With DFT (r2SCAN), we obtain for RuGaC (P21/m, monoclinic) an average Ga-site bond length (2 nearest neighbors) of 2.338 Å.